| Compound | Space group | System | Method | E(ε) − E(0) [meV atom⁻¹] | avg. in-plane stress (+ = tension) [GPa] |
|---|---|---|---|---|---|
| Ba3ZrTi2O9 | P4mm | +2.25% (001) biaxial strain | PET-OMAD-S (machine-learned potential) | 11.89 | 6.400 |